At the r2SCAN level, a V_O–2H complex near the a-SiO2/a-InGaZnO4 interface in model 2 (3.2 Å into the a-InGaZnO4 from interface 1) (remark: one site in one model; the defect moves or rebonds away from this site; a lower state of another sort isn't counted; an unsure charge correction; a lower structure may be missing; the passivant doesn't stay bonded at the defect; not checked against measurements) shows a binding energy (positive if bound) relative to 2 separate atoms of interstitial H 5.0 Å into the amorphous InGaZnO4 (Fermi level at the VBM of amorphous InGaZnO4) of 0.08 eV, a binding energy (positive if bound) relative to 2 separate atoms of interstitial H 5.0 Å into the amorphous InGaZnO4 (Fermi level at mid-gap of amorphous InGaZnO4) of 0.08 eV and a binding energy (positive if bound) relative to 2 separate atoms of interstitial H 5.0 Å into the amorphous InGaZnO4 (Fermi level at the CBM of amorphous InGaZnO4) of 0.08 eV.